Simulation summary

We ran r2SCAN with semicore states on an O atom (bonded to 1 Ga and 2 Zn at 1.84 to 1.97 Å) in amorphous InGaZnO₄ (quenched, defect-free, sample ID 3) (remark: such values missed their lab check; a learned potential made the glass) and found that its C_Q(¹⁷O) is 5.16 MHz.
We ran PBE0-D3(BJ)//ωB97X-D3(BJ) on the electron-attachment-induced cleavage of vapor-phase C₂H into neutral CH and the atomic carbon anion (parent molecule: ethynyl radical) (remark: not checked against measurements) and found that its thermochemical reaction threshold ΔE(0 K) is 6.32 eV.
When the aqueous reaction HF + Al(OH)2(SbH2)(H2O) → AlF(OH)2(H2O) + SbH3 (undissociated molecules at 1 mol/L in pure water, no explicit solvent) is calculated with LC-ωPBE-D3(BJ)/SMD//B3LYP-D4 (remark: checked against only a few measurements; the continuum hydrates HF too weakly), the Gibbs free energy of reaction at 25 °C is -134.8 kJ/mol.
When GaAs (F-43m) with S on 6.25% of the As sites (1.4×10²¹ cm⁻³) (periodic array of neutral dopants, at the undoped r2SCAN lattice, no spin-orbit coupling) is calculated with TASK on r2SCAN geometries (remark: not checked against measurements), the Fermi velocity relative to that of the undoped band, corrected for supercell zone folding is 0.94, the spectral weight of the band crossing EF after unfolding is 80 %, the S character of the band at the Fermi surface is 6.9 % and the projection of the pristine host band onto the atom the dopant replaces, at the Fermi surface is 2.4 %.
When the reaction Hf(hfac)* + 3 F* → HfF3(hfac)(g) at the added Hf atom (originally bonded to 6 F) on HfF₄(100) with an extra HfF₄ formula unit (cell area 1.52 nm²) is calculated with RPBE//r2SCAN+rVV10 (remark: not checked against measurements), the energy cost of releasing the etch product from the surface into the gas phase is 0.01 eV.
We ran r2SCAN+rVV10 on the reaction Si-O + HF → Si-F + H-O of one molecule with one Si-O bond in a-Hf₂Si₂O₅N₂ (one site picked for a low-lying TS, d(Si–O) = 1.62 Å, ∠Si–O–Si = 132°, attacked Si bound to 3 O + 1 N, leaving O to 2 Si) (remark: this method missed its lab check on reaction energies; a learned potential made the glass; other bonds change too; the search is unsure in glasses with a metal; the molecule splits at another bond first; the attacked bond doesn't fully break) and found that its Gibbs energy of reaction ΔrG (25 °C, all partial pressures 1 bar) is -0.41 eV, its Gibbs energy of reaction ΔrG (400 °C, all partial pressures 1 bar) is 0.17 eV and its Gibbs energy of reaction ΔrG (900 °C, all partial pressures 1 bar) is 0.93 eV.
We ran transition-state theory on optB88-vdW//r2SCAN+rVV10 on the reaction Ru(tmm)(CO)3 → Ru(tmm)(CO)2* + CO (Ru(tmm)(CO)3 = tricarbonyl(trimethylenemethane)ruthenium) at a full inhibitor layer of acetic acid (bound by AcOH + OH* → C2H3O2* + H2O; 6.7 per nm²), less one molecule per cell, on amorphous HfO₂ with 6.7 OH/nm² (surface cell area 1.19 nm², p = 10 Pa) (remark: not checked against measurements; a surface atom is drawn up, over an unknown barrier; from a constrained structure, not a true saddle; one patch of a glass that a learned potential made; with estimated vibrations) and found that its common logarithm of the forward reaction rate coefficient (per second, from the adsorbed state) at 250 °C is -31.1.
When the reaction [C4H12NSi]* + Mo(CO)6 → [C4H12NSi]Mo(CO)5* + CO at a full inhibitor layer of bis(dimethylamino)dimethylsilane (bound by SiMe2(NMe2)2 + H* → SiC4H12N* + C2H7N; 2.1 per nm²), less one molecule per cell, on amorphous SiO₂ with 4.1 OH/nm² (supercell area of 1.45 nm²) is calculated with optB88-vdW//r2SCAN+rVV10 (remark: not checked against measurements; an unconfirmed saddle; one patch of a glass that a learned potential made; the reference layer relaxed to a lower form; the slab has a lower form), the ETS relative to the separated reactants is 1.03 eV and the transition-state energy relative to the adsorbed state is 1.84 eV.
We ran r2SCAN meta-GGA on substitutional Zn on the Ru site at the Σ3 (112)[1-10] symmetric tilt grain boundary of CsCl-type RuAl (replacing the most tightly squeezed ruthenium atom, one solute atom for every 0.87 nm²) (remark: not checked against measurements; the host has moments that may be an artifact) and found that its energy of the segregated solute minus that of the solute on a substitutional site in bulk RuAl is 0.38 eV.
We ran scalar-relativistic r2SCAN on a free pair of neutral fluorine and germanium atoms (lowest electronic state found, classical scattering, repulsive part of the potential, Ge projectile on a stationary F target, lab-frame energy) (remark: not checked against measurements) and found that its Sn(E = 482 eV) is 401 eV Å², its Sn(E = 1447 eV) is 718 eV Å², its Sn(E = 4823 eV) is 1130 eV Å² and its Sn(E = 14469 eV) is 1530 eV Å².
When the reaction in which HCl cleaves the Zr–N bond of Zr(OH)₃-NHZr(OH)₃, a model fragment of an oxidised zirconium nitride surface, in an aqueous medium (microsolvated by 3 additional H2O, c(preassociated etchant) = 1 mol/L, entering ligand first adds to the metal center) is calculated with r2SCAN-D4/SMD//B3LYP-D4 (remark: this method missed its lab check; no saddle was found, so a constrained structure stands in for it; includes the metal's uptake of water; the metal may hold too few waters; forms with a further bridge, which can be much lower, were left out), the free energy of the second transition state (Zr–N bond breaking) relative to the isolated reactants at 25 °C is -111.0 kJ/mol.
When the reaction Co(iPr-amd)2* + H* → Co(iPr-amd)* + HiPr-amd* on Co/Si-terminated CoSi(100) (HiPr-amd: N,N'-diisopropylacetamidine, iPr-amd: N,N'-diisopropylacetamidinate) is calculated with rev-vdW-DF2 (remark: this method missed its lab check; close to its periodic image, so may depend on the cell's size; the barrier may be far too high, as the path may not begin at the reactant's lowest pose), the activation energy relative to the separately adsorbed reactants is 1.17 eV.
We ran RPBE//r2SCAN+rVV10 on a neutral Ge atom on Si's site in clean Si(001)-2×1, calculated in a cell of four dimers (simulation cell of area 1.18 nm²) (remark: r2SCAN+rVV10 missed its lab check) and found that its segregation energy from the ninth atomic layer to the sixth atomic layer (negative if favourable) is 0.00 eV.
When the CO adlayer on the Mo/N-terminated β-Mo₂N(001) surface (A = 1.08 nm²) is calculated with optB88-vdW//rev-vdW-DF2 (remark: not checked against measurements; the surface itself rearranges; at best metastable in rev-vdW-DF2), the mean adsorption energy (per adsorbate, negative for favorable adsorption) at a surface density of 14.8 nm⁻² is -1.07 eV.
When the surface reaction cyclo[CH(SiCl₂)CHCHCHCH]* → (C5H5)* + SiCl₂* over the Si-terminated (110) plane of Mo₃Si is calculated with RPBE//rev-vdW-DF2 (remark: not checked against measurements), the surface reaction energy ΔE, each adsorbate in its own cell is 0.13 eV.
We ran ωB97M-V/SMD//B3LYP-D4 on the aqueous cleavage of the Si-Cl bond of Si(SiH3)3-Cl (a cluster model of silicon after a halogen's etch) by F⁻ (1 further explicit water, etchant at 1 mol/L, associative path) (remark: this method missed its lab check; the change with temperature is unreliable; rough, as its top isn't a saddle; with so few waters the separated reactants lie too high, so the etchant seems too reactive) and found that its ΔG‡ at 80 °C (maximum rise in G from the reactants or any prior minimum) is 40.6 kJ/mol and its common logarithm of the transition-state theory (TST) rate per bond per second in 1 molar etchant at 80 °C is 6.9.
We ran scalar-relativistic CCSD(T) on an isolated pair of neutral Mg and La atoms (lowest electronic state found, relative to the separate atoms) (remark: not checked against measurements; less sure, as one determinant describes the pair poorly) and found that its E_int at R = 2.4 Å is 1.318 eV.
We ran r2SCAN+rVV10 on the reaction Si-CH3 + H2S → Si-SH + CH4 of one molecule with one Si-CH3 bond in OSG (SiCOH) with two methyl groups per three Si atoms (modeled as Si₂₇C₁₈O₄₅H₅₄) (in the product state for a single 1.83 Å bond selected for its low transition-state energy, attacked Si coordinated by 3 O and 1 C, leaving C by 3 H and 1 Si at 111°, 111° and 111° to that bond) (remark: the glass is a bond-switching model) and found that its d(Si–S) between the attacked atom and the S from the molecule is 2.11 Å.
We ran DFT (PBEsol) on interstitial O in a metal/insulator/metal stack of amorphous Al₂O₃ between Mo(110) electrodes, with 6.2 more O per nm² (interface #1, 1.4 Å from the electrode's outermost atomic layer, 8.9×10¹³/cm²) (remark: one site in one model; the defect moves or rebonds away from this site; only its sign was checked against measurements) and found that its shift in electron barrier height (positive if the EWF increases) is 0.26 eV.
We ran HSE06-D3(BJ)//r2SCAN+rVV10 on a full inhibitor layer of aniline (bound by aniline + OH* → C6H6N* + H2O) on hexagonal-phase La₂O₃(0001) hydroxylated to 10.0 OH groups/nm² (1.20 nm² periodic slab, molecular surface concentration 3.3 nm⁻²) (remark: r2SCAN+rVV10 missed its lab check on layers' densities and losses; sensitive to the site; the full layer is unfavourable at 200 °C and 100 Pa; the slab has a lower form) and found that its average energy change of the reaction per molecule is 0.14 eV and its reaction energy of putting back the most weakly held molecule is 0.49 eV.
When an isolated pair of neutral Lu and Bi atoms (lowest electronic state found) is calculated with scalar-relativistic r2SCAN, the excitation energy from the lowest to the next electron configuration found at 0.5 Å is 0.11 eV, the excitation energy from the lowest to the next electron configuration found at 0.6 Å is 0.39 eV, the excitation energy from the lowest to the next electron configuration found at 0.7 Å is 0.85 eV, the excitation energy from the lowest to the next electron configuration found at 0.8 Å is 0.83 eV, the excitation energy from the lowest to the next electron configuration found at 0.9 Å is 0.79 eV and the excitation energy from the lowest to the next electron configuration found at 1 Å is 0.74 eV.
We ran DFT (PBEsol) on F solute at the Σ5(310)[001] STGB in bcc Mo (0.78 nm² per solute atom) (remark: only its sign in r2SCAN was checked against measurements) and found that its Rice-Wang strengthening energy per solute atom (positive = strengthening, negative = embrittling), solute left at its as-cleaved site is -3.36 eV.
We ran r2SCAN on r2SCAN+rVV10 geometries on a surface Zn atom (bonded to 4 O; 0.8 Å below the surface's top heavy atom; one of 8 alike) of bare wurtzite ZnO(10-10) and found that its ground-state QTAIM charge of Zn is 1.27 e and its net Bader charge of the core-ionized zinc atom, core-hole charge included is 1.87 e.
We ran r2SCAN+rVV10 on the 180° domain boundary on (10-10) in wurtzite CdSe (IDB* zigzag inversion domain boundary, -3% biaxial strain perpendicular to the c axis) and found that its ⟨d(Cd)⟩ in the domain interior is 2.618 Å, its average cadmium bond length at the domain wall is 2.615 Å and its mean Cd bond length at the transition state for domain-wall motion is 2.595 Å.
When the reaction Zr(C2H5)2* + F* + Zn(C2H5)2(g) → Zr(C2H5)3* + ZnF(C2H5)(g) at a top Zr atom (originally bonded to 6 F) on (100) surface of β-ZrF₄ (cell area 1.54 nm²) is calculated with rev-vdW-DF2//r2SCAN+rVV10 (remark: not checked against measurements), the reaction energy for uptake of the ligand is 2.05 eV.
We ran CCSD(T)//ωB97X-D3(BJ) on gaseous [AlBr3]2 (name: aluminium tribromide dimer) (remark: not checked against measurements) and found that its EA_v is 0.20 eV, its AEA with rearrangement upon electron attachment is 1.90 eV and its VDE (rearranged anion) is 4.76 eV.
We ran CCSD(T)//ωB97X-D3(BJ) on cleavage of the TaCl₂–F bond in gas-phase TaFCl₂ (remark: not checked against measurements; a ground state's spin is unsure) and found that its bond dissociation energy at 0 K is 6.41 eV.
When MoCl5 adsorbed on a full inhibitor layer of bis(dimethylamino)dimethylsilane (bound by SiMe2(NMe2)2 + 2 H* → SiC4H13N* + C2H7N; 2.0 per nm²), less one molecule per cell, on amorphous WO₃ with 4.1 OH/nm² (model of the native oxide on W) (supercell area of 1.46 nm²) is calculated with transition-state theory on optB88-vdW//r2SCAN+rVV10 (remark: not checked against measurements; one patch of a glass that a learned potential made; with estimated vibrations), the Arrhenius Ea for molecular desorption at 400 °C is 1.79 eV, the common logarithm of k_des in s⁻¹ for the molecularly adsorbed species leaving intact at 250 °C is 0.0, the common logarithm of k_des in s⁻¹ for the molecularly adsorbed species leaving intact at 400 °C is 3.9 and the common logarithm of k_des in s⁻¹ for the molecularly adsorbed species leaving intact at 550 °C is 6.3.
When the gas-phase dissociation InH2(OMe)⁻ → InH(OMe) + H⁻ is calculated with ωB97M-V//ωB97X-D3(BJ) (remark: not checked against measurements), the 0 K dissociation energy is 2.90 eV.
We ran ωB97X-D3(BJ) on gaseous Ir(C5Me5)(CO)2⁻ (doublet, anion of: dicarbonyl(pentamethylcyclopentadienyl)iridium) (remark: the ion is at best metastable) and found that its shortest centre–ligand Ir–C bond distance is 1.814 Å, its largest Ir–C separation between centre and ligand is 2.587 Å, its angle C-Ir-C is 98 deg, its smallest C-Ir-C5Me5 angle is 127 degrees and its largest C-Ir-C5Me5 angle is 135 degrees.
We ran rev-vdW-DF2 on dissociation of adsorbed SiHCl₂ into SiHCl* and Cl* on Si-terminated NiSi₂(111) (remark: not checked against measurements) and found that its surface reaction energy ΔE, each adsorbate in its own cell is -0.04 eV.
When the etch step (*Si)SiBr3 + HBr(g) → *SiH + SiBr4(g) (HBr breaking the last Si-Si back bond; once the site has reacted with 2 HBr) on Si(100)-(2×1), with one H on each dimer atom (1.18 nm² cell) is calculated with HSE06-D3(BJ)//r2SCAN+rVV10 (remark: r2SCAN+rVV10 missed its lab check on barriers; a lower path may exist), the ΔE‡ relative to the adsorbed reactants is 1.88 eV, the TS energy relative to isolated reactants is 1.61 eV and the maximum energy increase from any state to any later state along the reaction path, counting desorption is 1.88 eV.